| Compound | Theory | d(P-C) to the leaving ligand in the reactant [angstrom] | Σ(Wiberg-Mayer bond orders) to the leaving ligand | Reciprocal of the compliance constant of the bond that breaks [N/m] | sum of Bader atomic charges over the leaving ligand in the reactant [e] | ΔE_elec for dissociation into unrelaxed fragments [kJ mol⁻¹] |
|---|---|---|---|---|---|---|
| gas-phase reaction P(iPr)Cl2 → PCl2 + iPr | PBE0-D3(BJ) | 1.849 | 0.94 | 250 | -0.36 | 310 |
| gas-phase reaction P(CF3)3 → P(CF3)2 + CF3 | PBE0-D3(BJ) | 1.899 | 0.89 | 246 | -0.49 | 292 |
| gas-phase reaction PMe2(tBu) → PMe2 + tBu | PBE0-D3(BJ) | 1.879 | 0.91 | 243 | -0.43 | 311 |
| gas-phase reaction P(iBu)3 → P(iBu)2 + iBu | PBE0-D3(BJ) | 1.849 | 0.96 | 276 | -0.50 | 341 |